- rhombohedral Ga$_6$AlAsSb$_6$ (No. 160): r2SCAN lattice constant a 4.301 Å, lattice constant c 73.68 Å, density 5.280 g/cm³, mean distance to the nearest neighbour 2.613 Å, shortest distance from As to its first shell of neighbours 2.461 Å, longest distance from As to its first shell of neighbours 2.584 Å
- MoPd4Ag (Pmmm), -1.2% biaxial strain in the (010) plane: EAM (force field) energy relative to the unstrained cell 1.682 meV/atom, mean in-plane stress, positive in tension -1.458 GPa